Simulation summary

Compound, Symmetry, Case, Functional, Remark, Result
InGaZnO4, P2/m, "F on O's site next to N on O's site, Ga and Zn ordered in rows, charge +1, spin 1/2, on the O site with 2 Ga and 2 Zn at a mean 2.03 Å and the O site with 3 In and 1 Zn at a mean 2.12 Å, about Cs symmetry, nucleus: Zn with 4 O at 1.94 to 2.02 Å, 2.57 Å from the atom with the most spin", PBEsol on HSE06 geometries, -, quadrupole coupling eQVzz/h of ⁶⁷Zn 8.75 MHz; net spin on the atom (in its Voronoi cell) 0.025 electrons
isolated neutral Cl–Os atom pair, -, "lowest electronic state obtained, classical binary collision, repulsive part of the potential only, chlorine on osmium at rest, incident energy in the lab frame", scalar-relativistic r2SCAN, not checked against measurements, nuclear stopping cross section (at 119 eV) 127 eV Å²; nuclear stopping cross section (at 356 eV) 242 eV Å²; nuclear stopping cross section (at 1186 eV) 439 eV Å²; nuclear stopping cross section (at 3559 eV) 678 eV Å²
aluminum(III) oxide (Al2O3), R-3c, "corundum-type, [10-1-1] tensile loading, remaining stresses kept at zero", DFT (r2SCAN), -, distance between the Al-O neighbours that the load stretches most (at 10% tensile strain) 2.274 Å; distance between the Al-O neighbours that the load stretches most (at 11.2% tensile strain) 2.336 Å; distance between the Al-O neighbours that the load stretches most (at 12.5% tensile strain) 2.398 Å
AlEt3 adsorbed on α-cristobalite SiO2(101) with 4.9 single silanols per nm², -, associative (non-dissociative) adsorption at 0.61 nm⁻², RPBE-D3//r2SCAN+rVV10, "the same calculation in r2SCAN+rVV10 missed its lab check; counts from the monomer, though the vapour can be largely dimers", adsorption energy (negative if bound) -1.08 eV